Computed values

Crystal & System & Theory & Remark & Shortest interfacial Hf-O bond, adsorbate Hf to substrate O [Å] \\
\hline
Hf(OMe)4 adsorbed on TiN(111), with a full layer of O in the places of the next N, and H on one O in three & molecularly adsorbed at 1.08 per nm² & vdW-DF2 & an idealized termination & 2.28 \\